formula, symmetry, functional, remark, energy of mixing from Ba4As2S and Ba4As2Se in the Fd-3m structure [meV/atom]
ordered Ba4As2Se0.5S0.5, "F-43m, cubic", r²SCAN+D3(BJ), doubtful: it includes the strain energy of another functional's geometry, 0.751